Simulation summary

PBEsol predicts that TiIrSi (space group Pnma) has a lattice constant a of 6.209 Å, a lattice constant b of 3.845 Å, a lattice constant c of 7.185 Å, a density of 10.38 g/cm³, a mean distance to the nearest neighbour of 2.473 Å and a shortest distance from Si to its first shell of neighbours of 2.372 Å.

PBEsol predicts that Li<sub>2</sub>SnN<sub>2</sub> (space group P-3m1) (sheared by +3.38% between the [0001] and [1-100] axes) has a lowest optical phonon at the zone centre (negative if imaginary) of 244.9 cm⁻¹.

PET-OMat-S+D3(BJ) (machine-learned potential) gives rhombohedral BaTiO<sub>3</sub> ((0001) plane strained biaxially by +1.2%) an energy relative to the unstrained cell of 3.418 meV/atom and a mean in-plane stress, positive in tension of 3.353 GPa.

PBEsol gives InAl3O6 (space group R3) (+1.5% biaxial strain in the (10-10) plane, other dimensions held) a mean distance to the nearest neighbour of 1.919 Å, a shortest distance from In to its first shell of neighbours of 2.080 Å and a longest distance from In to its first shell of neighbours of 2.303 Å.

PBE+D3(BJ) predicts that rock salt SrS (space group Fm-3m) (remark: without LO-TO splitting) has a top optical phonon of 187 cm-1. Experiment gives it a zone-centre TO phonon of 194 cm⁻¹ (NaCl type).

PBEsol predicts that LaAu2In (space group Fm-3m, #225) (cell parameters taken from TbAu2In) has a density of states within about 0.2 eV of the Fermi level of 0.414 states/eV per atom and a mean Fermi velocity of 7.593 10⁵ m/s.

LDA gives MgIn (space group Pm-3m) a density of states within about 0.4 eV of the Fermi level of 0.363 states/eV per atom.

LDA gives WCrSiN (space group Pmm2) (same cell size and shape as WMoSiN) a net moment of 0.0 μB/atom.

HSE06@PBE predicts that ordered Al<sub>0.5</sub>In<sub>1.5</sub>O<sub>3</sub> (space group R3) (biaxially strained by -3% in the (10-10) plane, cell otherwise fixed) has a calculated band gap of 3.4 eV.

PBE gives InSbPAs (space group Pmm2) (remark: doubtful: it relaxed to a cell whose proportions differ from the given one's by over 8%; without LO-TO splitting) a top optical phonon of 238 cm-1.

r²SCAN+D3(BJ) gives SnReS<sub>2</sub>Se<sub>2</sub> (space group P3m1) an energy of formation of -0.2 eV/atom.

PET-OMat-S+D3(BJ) (machine-learned potential) gives ordered AlAs<sub>0.5</sub>Sb<sub>0.5</sub> (space group R3m) ((0001) plane strained biaxially by -0.8%) a volume of 26 Å³/atom.

PBE+U predicts that EuPrPt<sub>8</sub>C<sub>2</sub> (space group P6/mmm) has a lattice constant a of 5.552 Å and a lattice constant c of 7.529 Å.

PBEsol predicts that Pb3Si5 (space group Pmm2) (+2% biaxial strain in the (001) plane) has a density of states within about 0.2 eV of the Fermi level of 0.248 states/eV per atom and a mean in-plane stress, positive in tension of 1.207 GPa.

PBE predicts that Re<sub>3</sub>MoO<sub>12</sub> (space group Im-3m) (remark: doubtful: it includes the strain energy of another functional's geometry) has an energy of formation of -1.8 eV/atom.

PBE gives Ta<sub>2</sub>Se<sub>5</sub> (space group Cmmm) a density of states within about 0.2 eV of the Fermi level of 0.601 states/eV per atom.